{"compound": "monoclinic CaAu₂(SO₄)₄", "space_group": "C2/m", "system": "absolute temperature 300 K", "method": "r2SCAN", "frequency below which phonons contribute 50% of κ_L in 100 nm grains [cm⁻¹]": 63, "frequency below which phonons contribute 90% of κ_L in 100 nm grains [cm⁻¹]": 402}
{"compound": "monoclinic Ba₂GeS₅", "space_group": "Cm", "method": "r²SCAN+rVV10 and r²SCAN", "largest thin-film piezoelectric coefficient e_31,f [C/m2]": 0.68, "largest energy harvesting figure of merit e_31,f²/ε [GPa]": 4.2}
{"compound": "monoclinic Rb₅Li₆B₁₁O₂₂", "space_group": "C2", "method": "r2SCAN", "n_b": 1.526, "index of refraction (polarization at polar angle 56° from z, azimuth 180° from x)": 1.536, "index of refraction (polarization at polar angle 34° from z, azimuth 0° from x)": 1.559}
{"compound": "Zn3TeS2", "space_group": "Cc", "method": "r2SCAN", "gravimetric heat capacity at constant volume (298 K) [J g⁻¹ K⁻¹]": 0.358}
{"compound": "tetragonal Sr₃Ga₂O₆", "space_group": "I4/mmm", "system": "n-type carriers", "method": "r²SCAN+SOC", "Seebeck coefficient S at T = 900 K and doping concentration 1e+18 cm⁻³ [μV K⁻¹]": -539, "Seebeck coefficient S at T = 900 K and doping concentration 1e+19 cm⁻³ [μV K⁻¹]": -343, "Seebeck coefficient S at T = 900 K and doping concentration 1e+20 cm⁻³ [μV K⁻¹]": -162}
{"compound": "Fe3Si2O8", "space_group": "P21/c", "method": "r²SCAN+U and HSE06", "frequency of the most intense IR-active phonon [cm⁻¹]": 925, "absolute infrared intensity of the most intense band [km/mol]": 2117, "summed IR intensity ΣI_IR [km/mol]": 11213, "highest polar LO phonon frequency [cm⁻¹]": 1048}
{"compound": "Pb(OH)Br", "space_group": "Pnma", "method": "r2SCAN", "high-frequency dielectric constant": 4.65, "ionic dielectric constant": 19.0, "index of refraction": 2.16, "optical birefringence": 0.070, "reflectivity below the band gap": 0.134, "electronic polarizability [Å³ per formula unit]": 10.1}
{"compound": "Hg2CdSeS2", "space_group": "Cmc21", "method": "r²SCAN+rVV10", "centroid of the Hg-projected phonon DOS [cm⁻¹]": 56, "centroid of the Cd-projected phonon DOS [cm⁻¹]": 98, "centroid of the Se-projected phonon DOS [cm⁻¹]": 147, "centroid of the S-projected phonon DOS [cm⁻¹]": 241}
{"compound": "KGd(SO4)2·H2O", "space_group": "P21/c", "method": "r2SCAN", "gravimetric heat capacity at constant volume (298 K) [J g⁻¹ K⁻¹]": 0.583}
{"compound": "orthorhombic YBO₂Te", "space_group": "Cmc2₁", "method": "r2SCAN", "k²_max (thickness-shear mode) [%]": 0.0, "largest thin-film piezoelectric coefficient e_31,f [C/m2]": 0.05, "largest energy harvesting figure of merit e_31,f²/ε [GPa]": 0.05}
{"compound": "orthorhombic Ca₃Te₂Se", "space_group": "Immm", "method": "r²SCAN+rVV10", "remark": "without LO-TO splitting", "highest phonon wavenumber at q = 0 (without LO–TO splitting) [cm⁻¹]": 200}
{"compound": "tetragonal Sr₆FeTi₃O₁₄", "space_group": "P4mm", "method": "r²SCAN+U", "d_NN(Fe–O) [Å]": 1.91, "d_NN(Ti–O) [Å]": 1.95, "d_NN(Sr–O) [Å]": 2.47}
{"compound": "cubic Mg₃CdSe₄", "space_group": "P-43m", "system": "absolute temperature 300 K", "method": "r²SCAN+rVV10", "cubic-to-harmonic force ratio in percent at classical thermal displacements": 22, "four-phonon percentage of the total scattering rate of heat-carrying phonons": 17, "percentage of κ_lat carried by phonon coherences": 1}
{"compound": "monoclinic BiBO₃", "space_group": "P2₁/c", "method": "r2SCAN", "remark": "without LO-TO splitting", "highest phonon wavenumber at q = 0 (without LO–TO splitting) [cm⁻¹]": 1271}
{"compound": "Cu2AlBSe4", "space_group": "I-4", "method": "r2SCAN", "one-dimensional root-mean-square displacement of boron at 0 K [pm]": 5.9, "one-dimensional root-mean-square displacement of boron at 300 K [pm]": 8.7, "one-dimensional root-mean-square displacement of aluminum at 0 K [pm]": 5.1, "one-dimensional root-mean-square displacement of aluminum at 300 K [pm]": 8.8, "one-dimensional root-mean-square displacement of copper at 0 K [pm]": 5.1, "one-dimensional root-mean-square displacement of copper at 300 K [pm]": 11.6}
{"compound": "monoclinic AgAl(SO₄)₂", "space_group": "C2/m", "system": "p-type carriers", "method": "r²SCAN+SOC", "remark": "The holes are so heavy that they may hop rather than move in bands, which the calculation assumes", "maximum S²σ/τ at 300 K [×10¹⁰ W/(m K² s)]": 11, "maximum S²σ/τ at 600 K [×10¹⁰ W/(m K² s)]": 9.1, "maximum S²σ/τ at 900 K [×10¹⁰ W/(m K² s)]": 7.4}
{"compound": "orthorhombic MnPd₂", "space_group": "Pnma", "method": "r2SCAN", "centroid of the Mn-projected phonon DOS [cm⁻¹]": 175, "centroid of the Pd-projected phonon DOS [cm⁻¹]": 137}
{"compound": "tetragonal ZrTaN", "space_group": "P4/nmm", "method": "r2SCAN", "ħω_p [eV]": 5.3, "rms Fermi velocity [×10⁶ m/s]": 0.60, "logarithmic average phonon frequency ω_log [meV]": 23, "Allen–Dynes root-mean-square phonon frequency ω_2 [meV]": 33, "Eliashberg function moment 2∫ω α²F(ω) dω [meV²]": 560, "energy below which phonons contribute 50% of the EPC constant λ [meV]": 21}
{"compound": "MnCoGe", "space_group": "P3m1", "method": "r2SCAN", "elastic compliance sum S11 + S12 at 0 K [1/TPa]": 3.06, "0 K compliance matrix element S13 [1/TPa]": -1.28, "0 K compliance matrix element S33 [1/TPa]": 7.29}
{"compound": "monoclinic Na₂Er₂O(BO₃)₂", "space_group": "P2₁/c", "method": "r2SCAN", "gravimetric heat capacity at constant volume (298 K) [J g⁻¹ K⁻¹]": 0.444}
{"compound": "tetragonal MnGaMoO₆", "space_group": "P4₂nm", "system": "absolute temperature 600 K", "method": "r²SCAN+U", "κ_L along a [W m⁻¹ K⁻¹]": 7.3, "lattice contribution to the b-axis thermal conductivity [W m⁻¹ K⁻¹]": 7.3, "κ_L along c [W m⁻¹ K⁻¹]": 8.3}
{"compound": "rhombohedral SrCaNF", "space_group": "R3m", "method": "r2SCAN", "k²_max (thickness-shear mode) [%]": 3.7, "largest thin-film piezoelectric coefficient e_31,f [C/m2]": 0.63, "largest energy harvesting figure of merit e_31,f²/ε [GPa]": 2.3}
{"compound": "triclinic HfZrO₄", "space_group": "P-1", "system": "absolute temperature 300 K", "method": "r2SCAN", "cubic-to-harmonic force ratio in percent at classical thermal displacements": 12, "four-phonon percentage of the total scattering rate of heat-carrying phonons": 3, "percentage of κ_lat carried by phonon coherences": 4}
{"compound": "triclinic NaCuZr₂F₁₁", "space_group": "P-1", "method": "r2SCAN", "maximum phonon frequency [cm⁻¹]": 675, "highest Γ-point LO phonon wavenumber [cm⁻¹]": 675, "average phonon frequency [cm⁻¹]": 271, "Θ_D from the first moment of the phonon DOS [K]": 520, "width of the largest phonon bandgap [cm⁻¹]": 14, "zero-point vibrational energy [meV atom⁻¹]": 50.4}